Computed values

| Formula | Space group | Method | Result |
|---|---|---|---|
| tetragonal BaCs₂F₄ | #122 | HSE06 hybrid DFT | calculated direct gap E_g^dir 8.24 eV |
| tetragonal InIrRuTi | #131 | anisotropic Eliashberg theory in r2SCAN | anisotropic Migdal–Eliashberg critical temperature T_c calculated with r²SCAN 0.0 K |
| Ba4Pd5Si3 | R3 | r2SCAN meta-GGA | V/N 26 Å3/atom |
| YAl4B | P6/mmm | r2SCAN meta-GGA | width of the spectral range with hyperbolic behavior 0.00 eV; C* value in CIELAB colour space 4; L* 82; a* value 4; colour coordinate b* 1; lowest plasma energy E_p over electric-field directions 4.43 eV |
| orthorhombic GeBrCl | #25 | HSE06 hybrid DFT | calculated direct gap E_g^dir 0.80 eV |
| rhombohedral CdSbSe | #166 | r2SCAN+rVV10 | net magnetic moment μ 0.0 μ_B/atom |
| Ca3AsP | R-3 | r2SCAN+rVV10 | ρ_calc 2.53 g/cm^3; atomization energy per atom 3.96 eV per atom |
| rhombohedral BiTlRb₂O₃ | #160 | HSE06 hybrid DFT | calculated energy band gap 2.4 eV |